r2SCAN predicts that amorphous Co57B34Nb9 (remark: a learned potential made the glass) has a density of 7.981 g/cm3, an average atomic coordination of 11.7, a mean nearest-neighbour bond distance of 2.368 angstrom and a formation energy per atom of -0.0960 eV/atom.
HSE06 predicts that amorphous Ge40Sb15S45 (remark: a learned potential made the glass) has a theoretical electronic band gap ignoring tail states of 1.84 eV.
r²SCAN+rVV10 gives amorphous 85.1TiO2–11.5Nb2O5–3.4Bi2O3 (mol%) (remark: a learned potential made the glass) a density of 4.397 g/cm3, a Young's modulus (Y) of 110 GPa, an average number of nearest neighbors per cation of 5.74, a mean nearest-neighbour bond distance of 1.981 angstrom and a formation energy per atom of -3.10 eV/atom.
r²SCAN+rVV10 gives amorphous Al0.48Si0.3B0.22O1.023N0.418 (remark: a learned potential made the glass) a density of 2.803 g/cm3, a Young's modulus (Y) of 137 GPa, an average number of nearest neighbors per cation of 3.91, a mean nearest-neighbour bond distance of 1.708 angstrom and a formation energy per atom of -2.38 eV/atom.
r2SCAN gives amorphous 50.9ZnO–15.6Ga2O3–23.1WO3–10.4SiO2 (mol%) (remark: a learned potential made the glass) a static dielectric constant ε_0 of 11.0.
r²SCAN+rVV10 gives amorphous As5Te55S40 (remark: a learned potential made the glass) a density of 4.585 g/cm3, a Young's modulus (Y) of 16.9 GPa, an average atomic coordination of 2.19, a mean nearest-neighbour bond distance of 2.544 angstrom and a formation energy per atom of 0.111 eV/atom.
r²SCAN with HSE06's shift predicts that amorphous 62Nb2O5–38La2O3 (mol%) (remark: a learned potential made the glass) has a theoretical optical band gap (Tauc) of 4.43 eV and a n at 633 nm of 2.133.
r²SCAN with HSE06's shift gives amorphous Si0.7Al0.3O1.345N0.336 (remark: a learned potential made the glass) a theoretical optical band gap (Tauc) of 5.69 eV and a n at 633 nm of 1.596.
r2SCAN gives amorphous Co44Fe44B12 (remark: a learned potential made the glass) a density of 7.995 g/cm3, an average atomic coordination of 12.4, a mean nearest-neighbour bond distance of 2.487 angstrom and a formation energy per atom of 0.0413 eV/atom.
r²SCAN with HSE06's shift gives amorphous 37.9Ta2O5–62.1TeO2 (mol%) (remark: a learned potential made the glass) a theoretical optical band gap (Tauc) of 4.07 eV and a n at 633 nm of 2.099.
r2SCAN gives amorphous Si0.65Y0.35O1.111N0.476 (remark: a learned potential made the glass) a static dielectric constant ε_0 of 11.5.
r2SCAN gives amorphous La30B27Si23Al20 oxynitride with 50% N (remark: a learned potential made the glass) a static dielectric constant ε_0 of 13.9.
r2SCAN predicts that amorphous 60.5ZnO–16.3Ga2O3–23.3WO3 (mol%) (remark: a learned potential made the glass) has a static dielectric constant ε_0 of 12.1.
r²SCAN with HSE06's shift gives amorphous Ge5Se55S40 (remark: a learned potential made the glass; this method failed a lab check: Tauc gap, between like materials) a theoretical optical band gap (Tauc) of 1.84 eV.
r²SCAN with HSE06's shift gives amorphous B62N38 at 2.147 g/cm³ (remark: a learned potential made the glass; this method failed a lab check: refractive index) a n at 633 nm of 2.396.
r²SCAN with HSE06's shift predicts that amorphous Si71Al29 oxynitride with 70% N (remark: a learned potential made the glass) has a theoretical optical band gap (Tauc) of 4.87 eV and a n at 633 nm of 1.901.
r²SCAN+rVV10 gives amorphous Nb60Bi40 oxide (remark: a learned potential made the glass) a density of 6.208 g/cm3, a Young's modulus (Y) of 62.6 GPa, an average number of nearest neighbors per cation of 5.65, a mean nearest-neighbour bond distance of 2.111 angstrom and a formation energy per atom of -2.39 eV/atom.
r²SCAN+rVV10 gives amorphous Si14Ge8Te42Se36 (remark: a learned potential made the glass) a density of 4.508 g/cm3, a Young's modulus (Y) of 14.9 GPa, an average atomic coordination of 2.47, a mean nearest-neighbour bond distance of 2.488 angstrom and a formation energy per atom of -0.132 eV/atom.
r2SCAN gives amorphous As41Ge29Te30 (remark: a learned potential made the glass) a static dielectric constant ε_0 of 23.1.
r²SCAN+rVV10 gives amorphous C49Si35N16 (2.372 g/cm3) (remark: a learned potential made the glass) a Young's modulus (Y) of 183 GPa, an average atomic coordination of 3.38, a mean nearest-neighbour bond distance of 1.770 angstrom, a formation energy per atom of 0.139 eV/atom and a P of -4.9 GPa.
r2SCAN gives amorphous 60Ta2O5–13.9Nb2O5–26.1ZrO2 (mol%) (remark: a learned potential made the glass) a static dielectric constant ε_0 of 20.4.
r²SCAN with HSE06's shift predicts that amorphous 66.3HfO2–28.4TiO2–5.3Ta2O5 (mol%) (remark: a learned potential made the glass) has a theoretical optical band gap (Tauc) of 4.33 eV and a n at 633 nm of 2.174.
r²SCAN with HSE06's shift predicts that amorphous Ge10As5Se45Te40 (remark: a learned potential made the glass) has a n at 1550 nm of 3.414.
r²SCAN with HSE06's shift gives amorphous 40.3Ta2O5–21Bi2O3–29TiO2–9.7PbO (mol%) (remark: a learned potential made the glass) a theoretical optical band gap (Tauc) of 4.10 eV and a n at 633 nm of 2.196.